Calculated properties

Crystal  Case  Method  Remark  E<sub>t</sub> − E<sub>v</sub> (+1/-1), a-ZrO<sub>2</sub> [eV]
oxygen vacancy with incorporated nitrogen near the interface between amorphous ZrO<sub>2</sub> and the amorphous Al<sub>2</sub>O<sub>3</sub> beneath it  0.1 Å into the amorphous Al2O3 from interface 1  TASK  one site in one model; includes a wider rearrangement of the stack; the same calculation in HSE06 missed its lab check  1.45